First-principles data

At the r2SCAN level, H_i near the a-ZrO₂/a-Al₂O₃ interface (distance to interface 1 = 0.6 Å, in a-Al₂O₃, CN(O) = 1 at q = +1, CN(Al) = 1 and CN(Zr) = 1 at q = -1) (remark: one site in one model; shallow levels aren't counted) shows a stable charge with the Fermi level at the VBM of amorphous ZrO2 of 1 e and a stable charge with the Fermi level at the CBM of amorphous ZrO2 of -1 e.
According to HISS, interstitial H near the interface of amorphous ZrO2 on amorphous SiO2 (0.8 Å into the amorphous SiO2 from interface 1, bonded to 1 O at charge +1, bonded to 1 Zr at charge -1) (remark: one site in one model; shallow levels aren't counted; includes a wider rearrangement of the stack; its depth differs with its charge) has a stable charge with the Fermi level at the VBM of amorphous ZrO2 of 1 e and a stable charge with the Fermi level at the CBM of amorphous ZrO2 of -1 e.